Computed values

β-SiC, aluminum-on-silicon substitution next to a boron-on-carbon substitution, 3C polytype, charge -1, spin 1/2, about C3v symmetry, nucleus: Si with 4 C at 1.87 to 1.89 Å, 4.66 Å from the atom with the most spin, mean of 3 alike
functional: PBEsol on HSE06 geometries
remark: the isotropic part lacks core polarization
isotropic hyperfine constant a(²⁹Si): -4.76 MHz
axial spin-dipolar term b of the ²⁹Si A-tensor (A∥ = a_iso + 2b): -1.18 MHz